First-principles data

With PET-MAD-S 1.6 (machine-learned potential), we obtain for ZrTiNb2Si2 (P4mm) a lowest zone-center optical phonon frequency (negative if imaginary) of 130.2 cm-1.
With N12, we obtain for Sn3SiGe4 (Amm2) an atomic volume of 26.7 Å³/atom.